First-principles data

HfO2 (Pca21), Al on Hf's site, charge 0, spin 1/2, about C1 symmetry, nucleus: O with 1 Al at 1.98 Å and 2 Hf at 2.04 to 2.15 Å, 2.45 Å from the atom with the most spin by r²SCAN on HSE06 geometries (remark: a lower, rearranged state exists; the electron may be partly the host's own; in a test radical the isotropic part was over 25% off the all-electron value) → ¹⁷O A_iso -27.1 MHz, anisotropic part b of the ¹⁷O hyperfine interaction (A∥ = a_iso + 2b) -23.0 MHz
alpha-quartz silicon dioxide, Sn atom occupying a Si lattice site neighboring an O self-interstitial (Sn_Si–Oᵢ), charge +2, spin 1, about C1 symmetry, nucleus: O with 2 Si at 1.61 to 1.62 Å, 2.82 Å from the atom with the most spin by HSE06 → ¹⁷O A_iso -1.04 MHz, anisotropic part b of the ¹⁷O hyperfine interaction (A∥ = a_iso + 2b) -1.25 MHz, ¹⁷O quadrupole coupling constant -5.37 MHz, η 0.15, site spin magnetisation (Voronoi-cell integration) 0.010 electrons, PAW-sphere p spin population of the atom 0.009 electrons
zinc(II) oxide (ZnO), Ru atom occupying a Zn lattice site (Ru_Zn), charge +3, spin 1/2, about Cs symmetry, nucleus: O with 1 Ru at 1.77 Å and 2 Zn at 2.17 Å, 1.77 Å from the atom with the most spin by PBEsol on HSE06 geometries → ¹⁷O A_iso -5.89 MHz, anisotropic part b of the ¹⁷O hyperfine interaction (A∥ = a_iso + 2b) -25.4 MHz, site spin magnetisation (Voronoi-cell integration) 0.156 electrons
α-aluminium oxide (R3̄c), Ge atom occupying an Al lattice site neighboring a vacancy on the Al sublattice (Ge_Al–V_Al), charge +1, spin 3/2, about C3 symmetry, nucleus: O with 4 Al at 1.84 to 2.02 Å, 2.74 Å from the atom with the most spin, mean of 3 alike by r²SCAN on HSE06 geometries (remark: a state with opposed spins is lower; the ground state is unsure; in a test radical the isotropic part was over 25% off the all-electron value) → ¹⁷O A_iso -1.15 MHz, anisotropic part b of the ¹⁷O hyperfine interaction (A∥ = a_iso + 2b) -1.45 MHz